Computed values

When a Cr_Ge center in diamond-cubic germanium in Fd-3m (at the measured lattice, charge -1, spin 3/2, about C3v symmetry, nucleus: Ge with 3 Ge at 2.43 Å and 1 Cr at 2.45 Å, 2.45 Å from the atom with the most spin) is calculated with PBEsol on HSE06 geometries (remark: may be spin-contaminated; sensitive to the k-mesh; the isotropic part lacks core polarization), the ⁷³Ge Fermi contact hyperfine interaction is 12.4 MHz and the ⁷³Ge axial hyperfine parameter b (defined by A∥ = a + 2b) is 0.48 MHz.